Simulation summary

CoMoC$_{2}$O$_{4}$N$_{2}$H$_{8}$ in P2$_{1}$/c, No. 14 was studied in DFT (r2SCAN) (remark: the magnetic order is undecided), where its magnetic moment equals 0.2 μB/atom.
TiIrPt$_{2}$ in P4/mmm, No. 123 was studied in DFT (r2SCAN), where its shear modulus equals 149 GPa and its Young's modulus equals 381 GPa.
Hf$_{3}$ZrN in Cm, No. 8 was studied in DFT (LDA), where its shear modulus equals 66 GPa and its Young's modulus equals 171 GPa.
Within r²SCAN+rVV10, Ca$_{2}$CdAs$_{2}$ in Cmc2$_{1}$, No. 36 is found to have a formation energy of -1.1 eV/atom.
ScMgMo in P4/nmm, No. 129 was studied in DFT (LDA), where its bulk modulus equals 79 GPa.
Cr$_{7}$RhN$_{16}$ in P-6m2, No. 187 was studied in DFT (r2SCAN), where its volume equals 8 Å³/atom.
Within r²SCAN+U+rVV10, Ni7RuO16 in P-3m1 is found to have a formation energy of -0.7 eV/atom.
Within a hydrogen-like model (on r²SCAN's band mass), a selenium-site vacancy ($\mathrm{V_{Se}}$) in PtSnSe in P2$_{1}$3, No. 198 (remark: a hydrogen-like estimate) is found to have a distance of the Se vacancy's deepest level from a band edge, by HSE06 of 0.09 eV and a defect's donor level by HSE06, below the conduction-band bottom of 0.02 eV.
Within DFT (r2SCAN), Hf$_{2}$ZrN$_{4}$ in Cmcm, No. 63 is found to have an electronic permittivity by r2SCAN of 10.74.
Within DFT (r2SCAN), CuGa2AsSe2 in I-4m2 is found to have an electronic permittivity by r2SCAN of 11.24.
B2 YCd was studied in DFT (r2SCAN), where its formation energy equals -0.4 eV/atom.
Within DFT (r2SCAN), the (111) surface of Nb$_{5}$In in C2/m, No. 12 is found to have a surface energy of 2.2 J/m2.